trigonal Zr2TiC3 [P-3m1] was studied in DFT-PBE, where its volume per atom equals 12 Å³ per atom.